DFT results

Calculations on tetragonal intermetallic Cu5AuGa2 (I4/mmm) with r²SCAN yield a shear modulus μ of 37.6 GPa, a tensile modulus of 104 GPa, a Poisson's ratio σ of 0.38, a ρ_calc of 10.4 g/cm^3, a bulk modulus B of 147 GPa and a universal anisotropy factor AU of 4.5. With r2SCAN+rVV10, we obtain for Cs2NbSeBr5 (I4mm) a principal EFG component Vzz at the Cs site of -2.61 ×10²¹ V/m², an EFG asymmetry parameter η at the Cs site of 0.18, a magnitude of the Cs quadrupole coupling constant of 0.216 MHz, a highest NQR transition frequency for Cs of 0.046 MHz, a principal EFG component Vzz at the Nb site of -9.35 ×10²¹ V/m² and an EFG asymmetry parameter η at the Nb site of 0.00. With r²SCAN, we obtain for InAlO3 (Pnma) a principal EFG component Vzz at the In site of -8.12 ×10²¹ V/m², an EFG asymmetry parameter η at the In site of 0.55, a magnitude of the In quadrupole coupling constant of 152 MHz, a highest NQR transition frequency for In of 24.6 MHz, a principal EFG component Vzz at the Al site of 0.69 ×10²¹ V/m² and an EFG asymmetry parameter η at the Al site of 0.24. Calculations on Gd6CoCl10 (P-1) with r2SCAN+rVV10 yield an n-type DOS effective mass of 13 m₀, a Nc at 300 K of 1.2e+21 per cm³, a separation between the lowest conduction band and the next one of the same spin of 0.25 eV, a hole mass of 9.0 m₀, a density of states effective mass of holes of 4.8 m₀ and a Nv at 300 K of 2.6e+20 per cm³.